Simulation summary

With r²SCAN+rVV10, we obtain for orthorhombic CaTiO3 (Pnma) a crystallographic density D_x of 4.09 g/cm3, a formation energy ΔE_cp relative to the most competing phases of -40 meV atom⁻¹ and an E_coh per atom of 6.64 eV/atom. In experiments on CaTiO3 (Pnma), the density is 4.1 g/cm³ (orthorhombic phase II, 298 K).
Calculations on SSbSc2 (R-3m) (spin-orbit: if heavy) with the bands' velocities (r²SCAN, with PBEsol's spin-orbit correction) yield a r2SCAN plasma energy including any spin-orbit correction of 3.85 eV.
With r2SCAN meta-GGA, we obtain for C5N4 (I-4) (temperature: 300) a r2SCAN BTE lattice thermal conductivity along c at room temperature of 467.70 W m-1 K-1.
With r²SCAN, with independent particles, we obtain for GaMgPr (P-62m) an extinction coefficient κ of the film at a wavelength of 248 nm of 2.35 and a film RI at 248 nm of 1.45.